DFT results

We ran r2SCAN on a random alloy of Sr3V0.5P1.5O8 (R-3m) and found that its mean separation between nearest-neighbor vanadium and oxygen atoms is 1.70 Å and its mean separation between nearest-neighbor phosphorus and oxygen atoms is 1.55 Å.
When a random alloy of CuGaTe0.208S1.792 (I-42d) is calculated with r²SCAN+rVV10, the mean separation between nearest-neighbor copper and tellurium atoms is 2.53 Å, the mean separation between nearest-neighbor copper and sulfur atoms is 2.29 Å, the mean separation between nearest-neighbor gallium and tellurium atoms is 2.55 Å and the mean separation between nearest-neighbor gallium and sulfur atoms is 2.30 Å.
We ran r2SCAN on a random solid solution of Pd0.746Cu0.254 (Fm-3m, no. 225) and found that its mean nearest-neighbour Pd–Pd distance is 2.74 Å, its mean separation between nearest-neighbor palladium and copper atoms is 2.69 Å and its mean nearest-neighbour Cu–Cu distance is 2.68 Å.
When a random solid solution of In0.933Sc0.067N (P6_3mc, no. 186) is calculated with r2SCAN, the mean separation between nearest-neighbor indium and nitrogen atoms is 2.16 Å and the mean separation between nearest-neighbor scandium and nitrogen atoms is 2.11 Å.